First-principles data

With harmonic transition-state theory on r²SCAN+rVV10//rev-vdW-DF2, we obtain for the dissociation of Mo(N(CH₃)₂)(NH)* into Mo(NH)* and N(CH₃)₂* on Mo/N-terminated β-Mo₂N(001) (remark: the same calculation in rev-vdW-DF2 missed its lab check on barriers; the program warned about an electronic state) a 300 °C reverse rate constant per site at unit coverages, log10(k/s⁻¹) of 8.9. With harmonic transition-state theory on r²SCAN+rVV10//rev-vdW-DF2, we obtain for dissociation of surface-bound cyclo[CH₂CH₂CH₂CHCH] into cyclo[CH₂CH₂CHCHCH]* and H* on Al₃Ti(110) terminated by Al (remark: the same calculation in rev-vdW-DF2 missed its lab check on barriers; a lower minimum than the products' lies just after the saddle) a 300 °C reverse rate constant per site at unit coverages, log10(k/s⁻¹) of 5.6. With harmonic transition-state theory on r²SCAN+rVV10//rev-vdW-DF2, we obtain for the H-transfer step NH₃(ad) + hfac(ad) → NH₂(ad) + hfacH(ad) on the (211) facet of Ir (Hhfac: hexafluoroacetylacetone (enol), hfac: hexafluoroacetylacetonate) (remark: the same calculation in rev-vdW-DF2 missed its lab check on barriers) a 300 °C reverse rate constant per site at unit coverages, log10(k/s⁻¹) of 0.6. Calculations on SiIOC(CH₃)(CHC(CH₃)(O))(ads) → SiOC(CH₃)(CHC(CH₃)(O))(ads) + I(ads) on CoSi(100) (Co/Si-terminated) with harmonic transition-state theory on optB88-vdW//rev-vdW-DF2 (remark: the same calculation in rev-vdW-DF2 missed its lab check on barriers) yield a 300 °C reverse rate constant per site at unit coverages, log10(k/s⁻¹) of 8.7. With harmonic transition-state theory on rev-vdW-DF2, we obtain for the reaction MoOI4* → MoI4* + O* on Si-terminated hexagonal MoSi2(10-11) (remark: this method missed its lab check on barriers; the surface itself rearranges; the saddle has no imaginary mode on a rigid slab; further bonds break past the saddle) a 300 °C reverse rate constant per site at unit coverages, log10(k/s⁻¹) of 4.5. Calculations on the reaction cyclo[CH(SiI3)CHCHCHCH]* → (Cp)* + SiI3* on Sc/Si-terminated ScSi(010) (axes c < a < b) with harmonic transition-state theory on r²SCAN+rVV10//rev-vdW-DF2 (remark: the same calculation in rev-vdW-DF2 missed its lab check on barriers; the program warned about an electronic state; it probably has a faster way to split; only an estimate, as no saddle converged; a reactant or product has no intact minimum) yield a 300 °C reverse rate constant per site at unit coverages, log10(k/s⁻¹) of -18.8. Calculations on the reaction SiH3OCH3* → SiH2OCH3* + H* on Si-terminated NbSi2(10-12) with harmonic transition-state theory on RPBE//rev-vdW-DF2 (remark: the surface itself rearranges) yield a 300 °C reverse rate constant per site at unit coverages, log10(k/s⁻¹) of 8.7. Calculations on the reaction Mo(CH₃)Cl₃* + H* → MoCl₃* + CH₄* on the Mo(110) surface with harmonic transition-state theory on rev-vdW-DF2 (remark: this method missed its lab check on barriers; probably too high; only an estimate, as no saddle converged; further bonds break past the saddle) yield a 300 °C reverse rate constant per site at unit coverages, log10(k/s⁻¹) of 10.3. Calculations on hfac ligand loss on Rh(111) (AlH₂(hfac)* → AlH₂* + hfac*) (hfac: hexafluoroacetylacetonate) with harmonic transition-state theory on r²SCAN+rVV10//rev-vdW-DF2 (remark: the same calculation in rev-vdW-DF2 missed its lab check on barriers; a bond is so stretched that an adsorbate may be little more than its pieces; only an estimate, as no saddle converged; the slab's lower magnetic state isn't used) yield a 300 °C reverse rate constant per site at unit coverages, log10(k/s⁻¹) of 7.6. Calculations on Cl atom transfer from adsorbed RuCl₄ to the Al-terminated RuAl(100) surface, leaving RuCl₃* with harmonic transition-state theory on rev-vdW-DF2 (remark: this method missed its lab check on barriers; a bond is so stretched that an adsorbate may be little more than its pieces) yield a 300 °C reverse rate constant per site at unit coverages, log10(k/s⁻¹) of 5.1. Calculations on the reaction SiH3CH3* → CH3* + SiH3* on Si-terminated TaSi2(10-12) with harmonic transition-state theory on rev-vdW-DF2 (remark: this method missed its lab check on barriers; only an estimate, as no saddle converged; a reactant or product has no intact minimum; further bonds break past the saddle) yield a 300 °C reverse rate constant per site at unit coverages, log10(k/s⁻¹) of 0.2. Calculations on dissociation of adsorbed CH₂CHCHCH₂ into CH₂CHCHCH* and H* on Si-terminated C54 TiSi₂(111) with harmonic transition-state theory on r²SCAN+rVV10//rev-vdW-DF2 (remark: the same calculation in rev-vdW-DF2 missed its lab check on barriers; the surface itself rearranges) yield a 300 °C reverse rate constant per site at unit coverages, log10(k/s⁻¹) of 4.6.